Calculated properties

Crystal, Symmetry, Method, Colour parameter L*, CIELAB a*, Colour coordinate b*, Chroma (C*ab)
SrY6Te8, Fm-3m, r2SCAN+rVV10, 50, -9, -17, 20
Ta6Nb5Al, Immm, DFT-r2SCAN, 79, 5, 6, 7